How well do first-principles methods describe ZrPt (P63/mmc)?

Band gap. Calculations give 0.00 eV with r²SCAN and 0.00 eV with GGA-PBE. In the lab it is 0 eV (Mg type (hexagonal), a metal, no gap).